DFT results

We ran r²SCAN+rVV10 on triclinic YPSe<sub>3</sub>S (P-1, no. 2) (at T = 300 K) and found that its median group velocity of heat-carrying phonons along the direction of lowest thermal conductivity is 1.1 km/s and its κ-weighted median phonon lifetime for transport along the least conductive direction is 29 ps.
When rhombohedral RbPd<sub>2</sub>O<sub>3</sub> (R-3m, no. 166) (at T = 300 K) is calculated with r²SCAN, the median group velocity of heat-carrying phonons along the direction of lowest thermal conductivity is 1.7 km/s and the κ-weighted median phonon lifetime for transport along the least conductive direction is 16 ps.
When orthorhombic CsNdCdTe<sub>3</sub> (Cmcm, no. 63) (at T = 300 K) is calculated with r²SCAN+rVV10, the median group velocity of heat-carrying phonons along the direction of lowest thermal conductivity is 0.73 km/s and the κ-weighted median phonon lifetime for transport along the least conductive direction is 14 ps.
When monoclinic SbP<sub>5</sub> (Cm, no. 8) (at T = 300 K) is calculated with r²SCAN+rVV10, the median group velocity of heat-carrying phonons along the direction of lowest thermal conductivity is 0.74 km/s and the κ-weighted median phonon lifetime for transport along the least conductive direction is 7.4 ps.
When triclinic Pd<sub>3</sub>(AsO<sub>4</sub>)<sub>2</sub> (P-1, no. 2) (at T = 300 K) is calculated with r²SCAN, the median v<sub>g</sub> (heat carriers, highest-κ direction) is 2.5 km/s and the median phonon scattering time for heat-carrying modes in the direction of best heat conduction is 22 ps.
We ran r²SCAN+rVV10 on orthorhombic PrYbSe<sub>3</sub> (Cmcm, no. 63) (at T = 300 K) and found that its median v<sub>g</sub> (heat carriers, highest-κ direction) is 1.4 km/s and its median phonon scattering time for heat-carrying modes in the direction of best heat conduction is 8.4 ps.
When Li3FeN2 (Ibam) (at 600 K) is calculated with r²SCAN, the median v<sub>g</sub> (heat carriers, highest-κ direction) is 5.3 km/s and the median phonon scattering time for heat-carrying modes in the direction of best heat conduction is 0.92 ps.
We ran r²SCAN on CuMoO<sub>4</sub>-III (at T = 300 K) and found that its median v<sub>g</sub> (heat carriers, highest-κ direction) is 2.5 km/s and its median phonon scattering time for heat-carrying modes in the direction of best heat conduction is 8.8 ps.
We ran r²SCAN on monoclinic HfNF (P2<sub>1</sub>/c, no. 14) (at T = 300 K) and found that its median group velocity of heat-carrying phonons along the direction of lowest thermal conductivity is 2.5 km/s and its κ-weighted median phonon lifetime for transport along the least conductive direction is 7.5 ps.
When orthorhombic MgCrBO<sub>4</sub> (Pnma, no. 62) (at T = 300 K) is calculated with r²SCAN+U, the median v<sub>g</sub> (heat carriers, highest-κ direction) is 4.1 km/s and the median phonon scattering time for heat-carrying modes in the direction of best heat conduction is 9.8 ps.
We ran r²SCAN+U on trigonal BaCrAsO<sub>6</sub> (P312, no. 149) (at T = 600 K) and found that its median v<sub>g</sub> (heat carriers, highest-κ direction) is 2.3 km/s and its median phonon scattering time for heat-carrying modes in the direction of best heat conduction is 3.0 ps.
When orthorhombic ZrSnSeS<sub>3</sub> (Pmn2<sub>1</sub>, no. 31) (at T = 300 K) is calculated with r²SCAN+rVV10, the median v<sub>g</sub> (heat carriers, highest-κ direction) is 2.8 km/s and the median phonon scattering time for heat-carrying modes in the direction of best heat conduction is 8.1 ps.
When trigonal V<sub>2</sub>C (P-3m1, no. 164) (at T = 300 K) is calculated with r²SCAN, the median v<sub>g</sub> (heat carriers, highest-κ direction) is 3.1 km/s and the median phonon scattering time for heat-carrying modes in the direction of best heat conduction is 28 ps.
When triclinic PdAuF<sub>5</sub> (P-1, no. 2) (at T = 300 K) is calculated with r²SCAN, the median v<sub>g</sub> (heat carriers, highest-κ direction) is 1.8 km/s and the median phonon scattering time for heat-carrying modes in the direction of best heat conduction is 4.7 ps.
We ran r²SCAN on orthorhombic Sr<sub>3</sub>Mo<sub>2</sub>N<sub>6</sub> (Imm2, no. 44) (at T = 600 K) and found that its median group velocity of heat-carrying phonons along the direction of lowest thermal conductivity is 2.4 km/s and its κ-weighted median phonon lifetime for transport along the least conductive direction is 6.2 ps.
We ran r²SCAN+rVV10 on monoclinic SbTeI (C2/m, no. 12) (at T = 300 K) and found that its median group velocity of heat-carrying phonons along the direction of lowest thermal conductivity is 0.81 km/s and its κ-weighted median phonon lifetime for transport along the least conductive direction is 15 ps.
When orthorhombic HoAsSe (Pnma, no. 62) (at T = 300 K) is calculated with r²SCAN, the median v<sub>g</sub> (heat carriers, highest-κ direction) is 1.6 km/s and the median phonon scattering time for heat-carrying modes in the direction of best heat conduction is 9.6 ps.
When trigonal ordered W<sub>0.5</sub>Mo<sub>0.5</sub>Se<sub>1.5</sub>S<sub>0.5</sub> (P3m1, no. 156) (at T = 300 K) is calculated with r²SCAN+rVV10, the median group velocity of heat-carrying phonons along the direction of lowest thermal conductivity is 1.4 km/s and the κ-weighted median phonon lifetime for transport along the least conductive direction is 150 ps.
We ran r²SCAN+U on monoclinic CaNiRuO<sub>6</sub> (C2, no. 5) (at T = 300 K) and found that its median v<sub>g</sub> (heat carriers, highest-κ direction) is 2.9 km/s and its median phonon scattering time for heat-carrying modes in the direction of best heat conduction is 5.4 ps.
We ran r²SCAN on monoclinic Ag<sub>2</sub>CuF<sub>6</sub> (P2<sub>1</sub>/c, no. 14) (at T = 300 K) and found that its median group velocity of heat-carrying phonons along the direction of lowest thermal conductivity is 0.93 km/s and its κ-weighted median phonon lifetime for transport along the least conductive direction is 2.3 ps.
When tetragonal ErBi<sub>2</sub>O<sub>4</sub>Br (P4/mmm, no. 123) (at T = 600 K) is calculated with r²SCAN, the median group velocity of heat-carrying phonons along the direction of lowest thermal conductivity is 1.4 km/s and the κ-weighted median phonon lifetime for transport along the least conductive direction is 18 ps.
We ran r²SCAN+U on orthorhombic V<sub>2</sub>O<sub>3</sub>F (Imma, no. 74) (at T = 600 K) and found that its median group velocity of heat-carrying phonons along the direction of lowest thermal conductivity is 2.3 km/s and its κ-weighted median phonon lifetime for transport along the least conductive direction is 2.3 ps.
When tetragonal Ba<sub>2</sub>HfTe<sub>2</sub>S<sub>2</sub> (I4/mmm, no. 139) (at T = 600 K) is calculated with r²SCAN+rVV10, the median group velocity of heat-carrying phonons along the direction of lowest thermal conductivity is 1.6 km/s and the κ-weighted median phonon lifetime for transport along the least conductive direction is 11 ps.
When monoclinic Mg<sub>7</sub>Si<sub>8</sub>O<sub>22</sub>(O<sub>2</sub>) (C2/m, no. 12) (at T = 600 K) is calculated with r²SCAN, the median v<sub>g</sub> (heat carriers, highest-κ direction) is 3.6 km/s and the median phonon scattering time for heat-carrying modes in the direction of best heat conduction is 0.84 ps.
We ran r²SCAN on monoclinic Zr<sub>2</sub>O(AsO<sub>4</sub>)<sub>2</sub> (C2/m, no. 12) (at T = 600 K) and found that its median group velocity of heat-carrying phonons along the direction of lowest thermal conductivity is 1.9 km/s and its κ-weighted median phonon lifetime for transport along the least conductive direction is 3.0 ps.
We ran r²SCAN+rVV10 on Sr2GaSiP (P21/m) (at 300 K) and found that its median group velocity of heat-carrying phonons along the direction of lowest thermal conductivity is 1.4 km/s and its κ-weighted median phonon lifetime for transport along the least conductive direction is 14 ps.
When tetragonal Sr<sub>2</sub>CuO<sub>2</sub>Cl<sub>2</sub> (I4/mmm, no. 139) (at T = 600 K) is calculated with r²SCAN, the median group velocity of heat-carrying phonons along the direction of lowest thermal conductivity is 1.2 km/s and the κ-weighted median phonon lifetime for transport along the least conductive direction is 2.7 ps.
We ran r²SCAN on hexagonal Zr<sub>2</sub>InN (P6<sub>3</sub>/mmc, no. 194) (at T = 600 K) and found that its median group velocity of heat-carrying phonons along the direction of lowest thermal conductivity is 2.6 km/s and its κ-weighted median phonon lifetime for transport along the least conductive direction is 12 ps.
When tetragonal TmBi<sub>2</sub>O<sub>4</sub>I (P4/mmm, no. 123) (at T = 600 K) is calculated with r²SCAN, the median v<sub>g</sub> (heat carriers, highest-κ direction) is 1.7 km/s and the median phonon scattering time for heat-carrying modes in the direction of best heat conduction is 3.7 ps.
We ran r²SCAN+rVV10 on orthorhombic BaEr<sub>2</sub>Se<sub>4</sub> (Pnma, no. 62) (at T = 300 K) and found that its median group velocity of heat-carrying phonons along the direction of lowest thermal conductivity is 1.4 km/s and its κ-weighted median phonon lifetime for transport along the least conductive direction is 22 ps.
When CaGeSeO6 (P312) (at 600 K) is calculated with r²SCAN, the median group velocity of heat-carrying phonons along the direction of lowest thermal conductivity is 2.2 km/s and the κ-weighted median phonon lifetime for transport along the least conductive direction is 6.0 ps.
We ran r²SCAN on trigonal YMgCuP<sub>2</sub> (P3m1, no. 156) (at T = 300 K) and found that its median group velocity of heat-carrying phonons along the direction of lowest thermal conductivity is 2.0 km/s and its κ-weighted median phonon lifetime for transport along the least conductive direction is 5.6 ps.